F12Ta2V (P-1, #2) by hybrid DFT (HSE06) → calculated least direct gap 3.09 eV, calculated band gap with spin-orbit coupling 2.95 eV
Br6CsRe (C2/c, #15) by hybrid DFT (HSE06) → calculated band gap 0.36 eV
CaF8Mg2V (Cmmm, #65) by r2SCAN+U → volume 12.4 Å³ per atom
Pd3Te4 (R-3m) by r2SCAN+rVV10 → interband ε2 (3 eV) 6.5, interband ε2 (5 eV) 4.7
AsO4Ta (Pnna, #52) by DFT (r2SCAN) → volume 13.3 Å³ per atom
Ba4Np3S10 (I4/mmm, #139) by r2SCAN+rVV10 → electron density of states mass 3.8 m_e, effective density of conduction states at 300 K 1.9e+20 per cm³, distance to the next conduction band of its spin 0.00 eV, hole mass 1.9 m_e, hole density of states mass 3.5 m_e, effective density of valence states at 300 K 1.7e+20 per cm³
BiY (P63/mmc, #194) by r2SCAN+rVV10 → resistivity times mean free path along worst axis 120 ×10⁻¹⁶ Ω m²
CsAmTe2 (R-3m) by r2SCAN+rVV10 → interband ε2 (0.5 eV) 4.0, interband ε2 (0.75 eV) 1.9, interband ε2 (1 eV) 1.1, interband ε2 (1.25 eV) 1.6, interband ε2 (1.5 eV) 1.5, interband ε2 (2 eV) 3.3
PS3Zr3 (I4132, #214) by DFT (r2SCAN) → formation energy -1.79 eV per atom
Au2Se (Pn-3m, #224) by r2SCAN with spin–orbit coupling → valence split off energy 0.36 eV, valence spin splitting 0.00 meV, valence spin splitting coefficient α 0.00 eV Å, conduction spin splitting 0.00 meV, conduction spin splitting coefficient α 0.00 eV Å
P5Yb (P21, #4) by DFT (r2SCAN) → elastic constant (C46) -3.1 GPa
HfSbAs (P4/nmm) by DFT (r2SCAN) → mean Bader basin volume (Hf) 14.5 Å³, mean Bader basin volume (Sb) 28.4 Å³, mean Bader basin volume (As) 20.6 Å³